{"formula": "orthorhombic ordered Hf0.5Ti1.5Ga", "sg": "Pmc21", "xc": "HSE03", "electronic DOS in a window of about ±0.4 eV centered on the Fermi energy [states/eV per atom]": 0.750}
{"formula": "orthorhombic Au5Ag6Cu", "sg": "Immm", "xc": "PBEsol", "electronic DOS in a window of about ±0.4 eV centered on the Fermi energy [states/eV per atom]": 0.266, "Hill shear modulus [GPa]": 32.65, "Hill-averaged Young's modulus [GPa]": 91.10, "Poisson's ratio (Voigt–Reuss–Hill average)": 0.395, "longitudinal wave speed c_L in a polycrystal [km s⁻¹]": 3.624, "transverse acoustic velocity v_T in polycrystalline form [km s⁻¹]": 1.509}
{"formula": "rhombohedral Pt3GaO8", "sg": "R-3m", "xc": "r2SCAN+rVV10+SOC", "electronic DOS in a window of about ±0.4 eV centered on the Fermi energy [states/eV per atom]": 0.553}
{"formula": "Ni7Cu2", "sg": "P-62m", "case": "neutral Ni-on-Cu antisite, 27-atom cell", "xc": "r²SCAN", "electronic DOS in a window of about ±0.4 eV centered on the Fermi energy [states/eV per atom]": 1.102, "spin polarization near the Fermi level [%]": -71.34, "net spin magnetization integrated over the cell [μ_B]": 14.78, "maximum local spin moment [μ_B]": 0.796}
{"formula": "monoclinic Li4Ba3Bi4", "sg": "C2/m", "xc": "PBEsol", "electronic DOS in a window of about ±0.4 eV centered on the Fermi energy [states/eV per atom]": 0.188}
{"formula": "CaMg4Au2", "sg": "P42/mnm", "xc": "MS1", "electronic DOS in a window of about ±0.4 eV centered on the Fermi energy [states/eV per atom]": 0.393}
{"formula": "tetragonal Sc3ZrPd12", "sg": "P4/mmm", "case": "V_Pd^× (site 4 of 5), 32 atoms per supercell", "xc": "r²SCAN", "electronic DOS in a window of about ±0.4 eV centered on the Fermi energy [states/eV per atom]": 0.447}
{"formula": "cubic CrMn2Co", "sg": "Fm-3m", "case": "Fe_Co, 1 out of 8", "xc": "BEEF-vdW", "remark": "doubtful", "electronic DOS in a window of about ±0.4 eV centered on the Fermi energy [states/eV per atom]": 0.529, "spin polarization near the Fermi level [%]": 35.23, "net spin magnetization integrated over the cell [μ_B]": 38.77, "maximum local spin moment [μ_B]": 2.888}
{"formula": "VMoIr10", "sg": "Imm2", "xc": "HSE06", "electronic DOS in a window of about ±0.4 eV centered on the Fermi energy [states/eV per atom]": 0.632}
{"formula": "tetragonal HfTa4Si3", "sg": "I4/mcm", "xc": "TM", "electronic DOS in a window of about ±0.4 eV centered on the Fermi energy [states/eV per atom]": 0.586}
{"formula": "rhombohedral Ba2Pt6GaGe", "sg": "R-3m", "case": "V_Ba^×, 30 atoms per supercell", "xc": "HSE06", "electronic DOS in a window of about ±0.4 eV centered on the Fermi energy [states/eV per atom]": 0.281}
{"formula": "tetragonal Zr2MnIr2CuAl2", "sg": "P-4m2", "xc": "SG4", "electronic DOS in a window of about ±0.4 eV centered on the Fermi energy [states/eV per atom]": 0.520}
{"formula": "cubic TaCr2", "sg": "Fd-3m", "xc": "HSE12s", "electronic DOS in a window of about ±0.4 eV centered on the Fermi energy [states/eV per atom]": 0.599}
{"formula": "Pt5Zn3", "sg": "Cmmm", "case": "neutral Zn-on-Pt antisite (site 1 of 3), 32-atom cell", "xc": "r²SCAN", "electronic DOS in a window of about ±0.4 eV centered on the Fermi energy [states/eV per atom]": 0.412}
{"formula": "WNi12Zn3", "sg": "P4/mmm", "xc": "r²SCAN", "electronic DOS in a window of about ±0.4 eV centered on the Fermi energy [states/eV per atom]": 0.695, "spin polarization near the Fermi level [%]": -45.70, "maximum local spin moment [μ_B]": 0.498}
{"formula": "monoclinic Ga5Al3N6P2", "sg": "Cm", "case": "Mg_Al (site 3 of 3), 1 out of 6", "xc": "PBEsol", "electronic DOS in a window of about ±0.4 eV centered on the Fermi energy [states/eV per atom]": 0.057}